DFT results

When LiAlGe6 [P-1, no. 2] (temperature: 900, bands: hse06, carriers: holes, doping: 19) is calculated with strained cells' levels (r²SCAN, without spin-orbit coupling), the hole deformation potential Ξ_h is 1.7 eV. When Tl3GeTe3 [R-3] (temperature: 600, bands: hse06, carriers: holes, doping: 19) is calculated with strained cells' levels (r²SCAN, without spin-orbit coupling), the hole deformation potential Ξ_h is 1.7 eV. When ordered Mg0.25Cd0.75Sb2 [C222, no. 21] (temperature: 600, bands: hse06, carriers: holes, doping: 19) is calculated with strained cells' levels (r²SCAN, without spin-orbit coupling), the hole deformation potential Ξ_h is 1.2 eV. We ran strained cells' levels (r²SCAN, without spin-orbit coupling) on Te8S [C2, no. 5] (temperature: 600, bands: hse06, carriers: holes, doping: 19) and found that its hole deformation potential Ξ_h is 2.5 eV.